When a single Co adatom on the Al_0.75Ta_0.25 top layer of Al(111) is calculated with PBEsol (remark: not checked against measurements; a lower route may have been missed; a lower site may have been missed; the adatom is metastable, as it's lower once it enters or rearranges the surface; functionals disagree on its spin; the added element's arrangement is assumed), the hopping diffusion barrier in the easiest direction is 0.833 eV and the barrier for exchange with a surface atom is 0.736 eV.

When a lone P ad-atom on W(110) is calculated with RPBE (remark: the same calculation in r2SCAN+rVV10 missed its lab check on barriers), the hopping diffusion barrier in the easiest direction is 0.812 eV.

When a phosphorus–titanium defect pair (P<sub>C</sub>–Ti<sub>Si</sub>) in 4H-silicon carbide (P6<sub>3</sub>mc, hexagonal) (4H polytype, charge +1, C3v symmetry, atom: the defect's P, with 3 Si and 1 Ti as neighbours) is calculated with PBEsol at r2SCAN's lattice, the single-atom (Einstein) wavenumber (stiffest axis, with all other atoms held) is 436 cm-1.

We ran HSE06 on a zirconium–hydrogen defect pair (Zr<sub>Al</sub>–H<sub>i</sub>) in alpha-aluminum oxide (R-3c, rhombohedral) (charge -1, spin 1/2, about C1 symmetry, nucleus: Zr with 1 H at 1.77 Å and 6 O at 2.07 to 2.22 Å, part of the defect and with the most spin) and found that its net spin on the atom (in its Voronoi cell) is 0.652 electrons, its net s spin on the atom (in its PAW sphere) is 0.054 electrons, its net p spin on the atom (in its PAW sphere) is -0.001 electrons, its net d spin on the atom (in its PAW sphere) is 0.536 electrons and its net f spin on the atom (in its PAW sphere) is 0.001 electrons.